Calculated properties

Task: estimate the MACE-MPA-0 (machine-learned potential) result for K3In2Br5 (space group I4/mmm).
Answer: formation enthalpy -1.46 eV atom⁻¹

Task: estimate the OFR2 result for AlZn$_{2}$Ba (space group Cmcm) (remark: doubtful: it includes the strain energy of another functional's geometry).
Answer: formation enthalpy -0.22 eV atom⁻¹

Task: estimate the HSE06 result for RhLi$_{4}$O$_{4}$ (space group I4/m).
Answer: formation enthalpy -1.54 eV atom⁻¹

Task: estimate the BLYP result for ordered Sr$_{0.25}$Ca$_{0.75}$Cu (space group P3m1) (remark: doubtful: it includes the strain energy of another functional's geometry).
Answer: formation enthalpy -0.26 eV atom⁻¹

Q: What does rev-vdW-DF2 give for SnTe2 (space group P63mc)?
A: The formation enthalpy is -0.12 eV atom⁻¹.

Q: What does PBEsol give for Ga$_{5}$CoY (space group P4/mmm)?
A: The formation enthalpy is -0.52 eV atom⁻¹.

Q: What does vdW-DF-cx give for Ga$_{4}$MgLa (space group P6/mmm) (remark: doubtful: it includes the strain energy of another functional's geometry)?
A: The formation enthalpy is -0.46 eV atom⁻¹.

Q: What does r2SCAN give for La$_{3}$LuO (space group Pm$\bar{3}$m)?
A: The formation enthalpy is -1.24 eV atom⁻¹.

Q: What does PBEsol give for Al$_{3}$Sc$_{2}$P$_{3}$S$_{3}$ (space group Pmm2)?
A: The formation enthalpy is -0.99 eV atom⁻¹.

Q: What does SCAN+rVV10 give for Al$_{3}$B$_{5}$N$_{5}$As$_{3}$ (space group P3m1)?
A: The formation enthalpy is -0.18 eV atom⁻¹.

Q: What does r2SCAN give for Co$_{4}$FeCr$_{3}$ (space group I4/mmm) (remark: doubtful: the cell isn't fully relaxed)?
A: The formation enthalpy is 0.24 eV atom⁻¹.

Q: What does HSE06 give for Cr$_{2}$Cu$_{2}$Sr$_{2}$TeS$_{5}$ (space group Pm)?
A: The formation enthalpy is -1.17 eV atom⁻¹.

Task: estimate the r2SCAN result for PdCu2Te6 (space group P-31m).
Answer: formation enthalpy -0.11 eV atom⁻¹

Q: What does LDA give for ZrSe$_{2}$ (zirconium(IV) selenide) (space group R$\bar{3}$m)?
A: The formation enthalpy is -1.33 eV atom⁻¹.

Q: What does PBEsol give for Zn$_{3}$Hg$_{2}$S$_{4}$Se (space group I$\bar{4}$m2)?
A: The formation enthalpy is -0.51 eV atom⁻¹.

Q: What does PBEsol give for K$_{3}$SbO$_{4}$ (space group P$\bar{4}$3n)?
A: The formation enthalpy is -1.57 eV atom⁻¹.

Q: What does HSE06 give for Sc$_{3}$Zn$_{5}$ (space group Cmmm)?
A: The formation enthalpy is -0.33 eV atom⁻¹.

Q: What does MACE-MPA-0 (machine-learned potential) give for Ta2Ru (space group P-3m1)?
A: The formation enthalpy is -0.27 eV atom⁻¹.

Q: What does r2SCAN give for Ga$_{2}$AuRh$_{4}$Fe (space group P4/mmm) (remark: doubtful: it includes the strain energy of another functional's geometry)?
A: The formation enthalpy is -0.38 eV atom⁻¹.

Task: estimate the BEEF-vdW result for Ir5NiSi6 (space group C2/m) (remark: doubtful: it includes the strain energy of another functional's geometry).
Answer: formation enthalpy -0.41 eV atom⁻¹

Q: What does SevenNet-l3i5+D3(BJ) (machine-learned potential) give for ScSF (space group Pmmn)?
A: The formation enthalpy is -2.80 eV atom⁻¹.

Q: What does MACE-MPA-0 (machine-learned potential) give for AlCd$_{3}$Pt$_{4}$ (space group I4/mmm)?
A: The formation enthalpy is -0.48 eV atom⁻¹.

Q: What does PET-OMat-S (machine-learned potential) give for Pt$_{2}$Nb$_{3}$Hf$_{3}$ (space group Pmm2)?
A: The formation enthalpy is -0.48 eV atom⁻¹.

Q: What does WC give for CdTiO$_{3}$ (cadmium metatitanate) (space group I4/mcm) (remark: doubtful: it includes the strain energy of another functional's geometry)?
A: The formation enthalpy is -2.36 eV atom⁻¹.
In experiments on CdTiO3 (phase not stated), the formation enthalpy is -1231 kJ/mol, or -2.5513 eV/atom (298 K).

Q: What does BEEF-vdW give for Ga$_{4}$Ni (space group P3$_{1}$21) (remark: doubtful: it includes the strain energy of another functional's geometry)?
A: The formation enthalpy is -0.12 eV atom⁻¹.

Q: What does HSE06 give for BaAsF (space group Cmcm) (remark: doubtful: it includes the strain energy of another functional's geometry)?
A: The formation enthalpy is -2.46 eV atom⁻¹.

Q: What does PBEsol give for Al$_{2}$MgSiO$_{6}$ (space group R3)?
A: The formation enthalpy is -2.98 eV atom⁻¹.

Q: What does SevenNet-0 (machine-learned potential) give for Bi$_{2}$ZnHf$_{6}$ (space group P$\bar{6}$2m)?
A: The formation enthalpy is -0.16 eV atom⁻¹.

Task: estimate the SevenNet-l3i5 (machine-learned potential) result for NbTa$_{2}$HfC$_{3}$ (space group R3m).
Answer: formation enthalpy -0.65 eV atom⁻¹

Task: estimate the SevenNet-l3i5 (machine-learned potential) result for Al$_{5}$Ni$_{3}$Ti (space group Imm2).
Answer: formation enthalpy -0.41 eV atom⁻¹

Q: What does PBEsol give for Sn$_{2}$NiAgCu (space group P3m1)?
A: The formation enthalpy is -0.08 eV atom⁻¹.

Task: estimate the PBEsol result for wilkmanite (Ni3Se4) (space group C2/m).
Answer: formation enthalpy -0.33 eV atom⁻¹